monoclinic Ba4Pd2PtO10 (barium palladium platinum oxide) (P2_1/c) by DFT (r2SCAN) -> calculated least direct gap with spin-orbit coupling 1.09 eV
monoclinic CaGa6Te10 (calcium gallium telluride) (C2) by r2SCAN+rVV10 -> calculated least direct gap with spin-orbit coupling 1.25 eV
trigonal RaSr2Se3 (radium strontium selenide) (P-3m1) by r2SCAN+rVV10 -> calculated least direct gap with spin-orbit coupling 2.70 eV
monoclinic Rb2Hg2SnTe4 (rubidium mercury tin telluride) (C2/m) by r2SCAN+rVV10 -> calculated least direct gap with spin-orbit coupling 0.77 eV